First-principles data

We ran r²SCAN on an extra C atom in amorphous Ta75Si25 (mean over cells, at the most stable site) (remark: a most stable site has a host atom moved to another place, and a lower one may have been missed; a learned potential made the glass) and found that its distance from C to the nearest host atom is 2.14 Å and its coordination number of C is 6.
We ran r²SCAN on an excess carbon atom in a-MoN (lowest-energy site, averaged over cells) (remark: a most stable site has a host atom moved to another place, and a lower one may have been missed; a learned potential made the glass) and found that its distance from C to the nearest host atom is 2.05 Å and its coordination number of C is 5.7.